{"formula": "KUP₂O₈", "sg": "R3̄", "xc": "r²SCAN+U", "P–O nearest-neighbor distance [Å]": 1.48, "U–O nearest-neighbor distance [Å]": 2.15, "K–O nearest-neighbor distance [Å]": 3.03}
{"formula": "CuMnP₂O₈", "sg": "P1", "xc": "r²SCAN+U", "P–O nearest-neighbor distance [Å]": 1.48, "Mn–O nearest-neighbor distance [Å]": 1.81, "Cu–O nearest-neighbor distance [Å]": 1.91}
{"formula": "NbRbFr₂F₆", "sg": "Fm3̄m", "xc": "r²SCAN", "Nb–F nearest-neighbor distance [Å]": 2.09, "Rb–F nearest-neighbor distance [Å]": 2.68, "Fr–F nearest-neighbor distance [Å]": 3.38}
{"formula": "Pt₆Fe₇", "sg": "R3̄m", "xc": "r²SCAN", "minimum Fe–Fe interatomic distance [Å]": 2.40, "minimum Pt–Pt interatomic distance [Å]": 2.54, "Fe–Pt nearest-neighbor distance [Å]": 2.64}
{"formula": "FeNbAs", "sg": "F4̄3m", "xc": "r²SCAN", "Fe–As nearest-neighbor distance [Å]": 2.45, "Nb–Fe nearest-neighbor distance [Å]": 2.45}
{"formula": "Li₄B₉S₉", "sg": "P1̄", "xc": "r²SCAN", "minimum B–B interatomic distance [Å]": 1.75, "B–S nearest-neighbor distance [Å]": 1.76, "Li–S nearest-neighbor distance [Å]": 2.34}
{"formula": "RbCsSe₅", "sg": "Cm", "xc": "r²SCAN+rVV10", "minimum Se–Se interatomic distance [Å]": 2.36, "Rb–Se nearest-neighbor distance [Å]": 3.54, "Cs–Se nearest-neighbor distance [Å]": 3.56}
{"formula": "AgMnSrP", "sg": "P4/nmm", "xc": "r²SCAN", "Mn–P nearest-neighbor distance [Å]": 2.43, "minimum Ag–Ag interatomic distance [Å]": 2.79, "Sr–P nearest-neighbor distance [Å]": 3.18}
{"formula": "NH4MnBr3", "sg": "P63", "xc": "r²SCAN+U+rVV10", "N–H nearest-neighbor distance [Å]": 1.02, "H–Br nearest-neighbor distance [Å]": 2.42, "Mn–Br nearest-neighbor distance [Å]": 2.68}
{"formula": "C₁₂H₄N₂S₂", "sg": "P1̄", "xc": "r²SCAN+rVV10", "C–H nearest-neighbor distance [Å]": 1.08, "C–N nearest-neighbor distance [Å]": 1.16, "minimum C–C interatomic distance [Å]": 1.37, "C–S nearest-neighbor distance [Å]": 1.69}
{"formula": "CuSmSrTe₃", "sg": "Cmcm", "xc": "r²SCAN+rVV10", "Cu–Te nearest-neighbor distance [Å]": 2.64, "Sm–Te nearest-neighbor distance [Å]": 3.09, "Sr–Te nearest-neighbor distance [Å]": 3.33}
{"formula": "PtNiGe", "sg": "P4/nmm", "xc": "r²SCAN", "Ni–Ge nearest-neighbor distance [Å]": 2.37, "Pt–Ge nearest-neighbor distance [Å]": 2.44}